Simulation summary

tetragonal PbCl2F (space group I4/mmm, tetragonal) by hybrid DFT (HSE06) -> formation energy -1.26 eV per atom
hexagonal ZnCuNb (space group P-6m2, hexagonal), using the NbIrZn cell parameters by DFT (PBEsol) -> resistivity times mean free path, ρλ (along c) 5.499 10⁻¹⁶ Ω m²
orthorhombic AgPtTi4 (space group Cmmm, orthorhombic) by DFT (PBEsol) -> lowest optical phonon at the zone centre (negative if imaginary) 74.94 cm⁻¹
ZrHfGe2Sb2 (space group P4mm) by DFT (r2SCAN) -> density of states within about 0.2 eV of the Fermi level 0.323 states/eV per atom, Drude plasma energy (mean over directions) 4.494 eV, Drude plasma energy (in the basal plane) 5.234 eV, resistivity times mean free path, ρλ (mean over directions) 18.55 10⁻¹⁶ Ω m², resistivity times mean free path, ρλ (in the basal plane) 13.78 10⁻¹⁶ Ω m²